Simulation summary

| compound | theory | remark | result |
|---|---|---|---|
| MoHI3/Mo(110) adsorption system | rev-vdW-DF2 | some starts fell apart, so it may be short-lived | nearest-neighbour distance from adsorbate Mo to surface Mo 2.52 Å; nearest surface Mo distance from adsorbate H 1.91 Å; nearest surface Mo distance from adsorbate I 2.83 Å; Mo–H bond length in the adsorbate 1.86 Å; longest Mo-I bond length in the adsorbate 3.03 Å |
| Mo((CH3)3CNH)((CH3)3CN)(NH) adsorbed on Mo/N-terminated β-Mo2N(001) | rev-vdW-DF2 | - | nearest-neighbour distance from adsorbate Mo to surface Mo 2.73 Å; nearest surface Mo distance from adsorbate N 2.04 Å; longest C-C bond length in the adsorbate 1.54 Å; longest Mo-N bond length in the adsorbate 2.13 Å; longest C-N bond length in the adsorbate 1.50 Å |